DFT results

With GGA-PBEsol, we obtain for Sn4Ge6S2Te7Se (Pm) a heat of formation of -0.2 eV per atom.

Calculations on the Si_B defect in Li2B2S5 (#63) (1 out of 8) with HSE yield a substitution energy of 0.6 eV.

With HSE12s, we obtain for the (100) face of Hf2RuSi2 (#127) (thickness t = 18.8 Å) a mean density of states in a window of roughly ±0.2 eV centred on E_F of 0.365 states/eV per atom.

With r2SCAN+D4, we obtain for In substituting for Cd in CsKCd2Sb2 (P-3m1) (1 in 8) (remark: doubtful: the moment doesn't fit the electron count, so bands are partly filled on this k-mesh) a total magnetization of the cell of 0.556 μB and a maximum atom-resolved spin moment of 0.111 μB.

With rVV10, we obtain for the Cr_Ti defect in 1T-titanium disulphide (#164) (1 out of 9) (remark: doubtful: the moment doesn't fit the electron count, so bands are partly filled on this k-mesh) a mean density of states in a window of roughly ±0.4 eV centred on E_F of 0.259 states/eV per atom, a near-E_F spin polarization of 34.50 %, a total magnetization of the cell of 2.631 μB and a maximum atom-resolved spin moment of 2.415 μB.

Calculations on ScRh2NiB (#123) with optB88-vdW yield a mean density of states in a window of roughly ±0.4 eV centred on E_F of 0.169 states/eV per atom.

Calculations on FeCo3Ga2 (#164) with MACE-MPA-0 (machine-learned potential) yield a heat of formation of -0.2 eV per atom.

With r2SCAN+D3(BJ), we obtain for W substituting for Sn in A15 Nb3Sn (Pm-3n) (1 in 8) a mean density of states in a window of roughly ±0.4 eV centred on E_F of 0.964 states/eV per atom.

With HISS, we obtain for the In_Ti defect in Ti2GaN MAX phase (25% In doping) a mean density of states in a window of roughly ±0.4 eV centred on E_F of 0.303 states/eV per atom.

Calculations on MgAu14Al (#123) with r2SCAN+SOC yield a mean density of states in a window of roughly ±0.4 eV centred on E_F of 0.313 states/eV per atom.

With HSE, we obtain for the Zn_Ti defect in α-titanium (1 out of 36) a substitution energy of -0.2 eV.

With r2SCAN+SOC, we obtain for the (101) surface of V8Mo (I4/mmm) (11.3 Å film) (remark: doubtful: it includes the strain energy of another functional's geometry) a γ_surf of 2.8 J/m².

With GGA-PBEsol, we obtain for Ba3Sr3SnPb2Ge3 (#5) an average volume per atom of 34 A^3/atom.

Calculations on the V_Au (q = 0) defect in Mg4Sc5Au (#123) (40-atom cell, chemical potentials of the pure elements) with SOGGA (remark: doubtful: it includes the strain energy of another functional's geometry) yield a ΔE_f of 2.7 eV.

Calculations on the Sn_i (q = 0) defect in Sc3SnN2 (#194) (36-atom cell, chemical potentials of the pure elements) with r2SCAN-L (remark: doubtful: it includes the strain energy of another functional's geometry) yield a ΔE_f of 6.0 eV.

Calculations on the N_i (q = 0) defect in HfZrTi4N6 (#156) (48-atom cell, chemical potentials of the pure elements) with r2SCAN+SOC (remark: doubtful: it includes the strain energy of another functional's geometry) yield a ΔE_f of 4.1 eV.

Calculations on the (010) face of PbSnS2 (#12) (thickness t = 12.3 Å) with r2SCAN+SOC (remark: doubtful: it includes the strain energy of another functional's geometry) yield a γ_surf of 0.1 J/m².

Calculations on the Mn_Ru defect in Ru3Pt (#194) (16.7% Mn doping) with PBEsol+DMFT yield a largest local d moment surviving at long times in the paramagnet of 2.250 μB and a highest instantaneous on-site magnetic moment of the d electrons of 2.927 μB.

Calculations on the Ru_Ir defect in Mn2IrCo2PtAl2 (#115) (1 out of 4) with GGA-PBEsol yield a substitution energy of 0.6 eV.

With SevenNet-l3i5 (machine-learned potential), we obtain for the (010) face of Au3In2Bi (#63) (thickness t = 3.8 Å) a γ_surf of 0.3 J/m².

Calculations on the (100) face of AgMnO2 (#12) (thickness t = 10.7 Å) with TM (remark: not the ground state) yield a maximum atom-resolved spin moment of 3.648 μB.

With r²SCAN, we obtain for cubic antiperovskite Na3TeH a Hill-averaged shear modulus G_H of 20.48 GPa, a Young's modulus (Voigt–Reuss–Hill average) of 48.73 GPa, an elastic stiffness constant C11 of 52.49 GPa, an elastic stiffness constant C12 of 13.01 GPa, an elastic stiffness constant C44 of 20.99 GPa and a Poisson's ratio (Voigt–Reuss–Hill average) of 0.190.

With HSE12s, we obtain for the Sn_Pb defect in plumbic oxide (#62) (1 out of 8) a mean density of states in a window of roughly ±0.4 eV centred on E_F of 0.009 states/eV per atom.

With PET-OMat-S (machine-learned potential), we obtain for Y4InSe3 (#139) a heat of formation of -1.4 eV per atom.